the (100) orthorhombic In3PAs2 surface (Imm2) (6.4 Å thick) was studied in HSE, where its CBM depth below vacuum equals 4.3 eV.

the (010) monoclinic In3BiSe surface (P2_1/m) (8.9 Å thick) was studied in HISS+SOC, where its CBM depth below vacuum equals 4.0 eV.